First-principles data

Q: What does r2SCAN+rVV10 give for Pt<sub>3</sub>Ge(112) (I4/mcm) on top of Cu(110) (Fm-3m), lattice match 2?
A: The work of separation is 3.57 J/m², the shortest distance across is 2.36 Å and the contact potential is 0.616 eV.

Task: estimate the r2SCAN+rVV10 result for MoO<sub>2</sub>(10-1) (P2<sub>1</sub>/c) on top of La(0001) (P6<sub>3</sub>/mmc).
Answer: work of separation 3.41 J/m², shortest distance across 2.25 Å and contact potential 1.40 eV

Q: What does r2SCAN+rVV10 give for CoSi<sub>2</sub>(111) (Fm-3m) on top of RbSmO<sub>2</sub>(0001) (R-3m) (remark: this method failed a lab check: work of separation)?
A: The work of separation is 0.454 J/m².

Q: What does r2SCAN+rVV10 give for NiF<sub>2</sub>(100) (P4<sub>2</sub>/mnm) on top of Ca<sub>4</sub>Sb<sub>2</sub>O(001) (I4/mmm)?
A: The work of separation is 1.19 J/m², the shortest distance across is 2.14 Å and the interface dipole is 1.81 eV.

Task: estimate the r2SCAN+rVV10 result for Rh(111) (Fm-3m) on top of In(001) (I4/mmm).
Answer: work of separation 3.19 J/m², shortest distance across 2.62 Å and contact potential 1.05 eV

Q: What does r2SCAN+rVV10 give for Sb<sub>2</sub>S<sub>3</sub>(101) (Pnma) on top of PbTiO<sub>3</sub>(100) (Pm-3m), lattice match 2?
A: The work of separation is 0.608 J/m², the shortest distance across is 2.15 Å and the interface dipole is 1.21 eV.

Task: estimate the r2SCAN+rVV10 result for I4/mmm Ca4P2O(001) on P21/m HfSe3(001).
Answer: work of separation 0.674 J/m², shortest distance across 2.96 Å and interface dipole -1.53 eV

Q: What does r2SCAN+rVV10 give for MgCl<sub>2</sub>(0001) (P-3m1) on top of Ba<sub>3</sub>Nb<sub>2</sub>O<sub>8</sub>(0001) (R-3m)?
A: The work of separation is 0.240 J/m², the shortest distance across is 3.54 Å and the interface dipole is 0.188 eV.

Task: estimate the r2SCAN+rVV10 result for Pm-3m ScAl3(100) on P212121 GeF2(011) (remark: this method failed a lab check: work of separation).
Answer: work of separation 1.30 J/m²

Task: estimate the r2SCAN+rVV10 result for Mo<sub>2</sub>N(101) (I4<sub>1</sub>/amd) on top of Ba<sub>2</sub>NF(10-14) (R-3m) (remark: this method failed a lab check: work of separation).
Answer: work of separation 2.13 J/m²

Q: What does r2SCAN+rVV10 give for Si(100) (Fd-3m) on top of Bi<sub>2</sub>OS<sub>2</sub>(001) (P4/nmm)?
A: The work of separation is 1.92 J/m², the shortest distance across is 2.21 Å and the interface dipole is 1.06 eV.

Q: What does r2SCAN+rVV10 give for V<sub>2</sub>B<sub>3</sub>(111) (Cmcm) on top of Pr(0001) (P6<sub>3</sub>/mmc), lattice match 2?
A: The work of separation is 3.28 J/m², the shortest distance across is 2.62 Å and the contact potential is 1.43 eV.

Q: What does r2SCAN+rVV10 give for V<sub>2</sub>MoO<sub>8</sub>(010) (Cmm2) on top of ZnS(10-10) (P6<sub>3</sub>mc) [4H polytype]?
A: The work of separation is 1.00 J/m², the shortest distance across is 1.91 Å and the interface dipole is 0.470 eV.

Task: estimate the r2SCAN+rVV10 result for NdScO<sub>3</sub>(101) (Pnma) on top of GaAs(100) (F-43m), lattice match 2.
Answer: work of separation 1.54 J/m², shortest distance across 1.85 Å and interface dipole -1.72 eV

Q: What does r2SCAN+rVV10 give for TiW(111) (Fd-3m) [bcc (111)] on top of Rh(111) (Fm-3m)?
A: The work of separation is 5.56 J/m², the shortest distance across is 2.30 Å and the contact potential is -1.87 eV.

Task: estimate the r2SCAN+rVV10 result for W(110) (Im-3m) on top of BaAgSb(10-10) (P6<sub>3</sub>/mmc) (remark: this method failed a lab check: work of separation).
Answer: work of separation 1.89 J/m²